Computed values

NiCl adsorbed on Ni/Si-terminated NiSi(111) precovered with 6.9 Cl per nm², 1.16 nm² cell by rev-vdW-DF2 (remark: the layer rearranges into a higher form than its reference, and a lower one may exist) → shortest bond from adsorbate Ni to surface Si 2.22 Å, shortest bond from adsorbate Ni to surface Ni 2.75 Å, Ni-Cl bond length within the adsorbate 2.09 Å